compound, space group, case, functional, electron affinity [eV]
orthorhombic B2NP, Pmn2_1, "(100) face, thickness t = 10.0 Å", r2SCAN, 4.0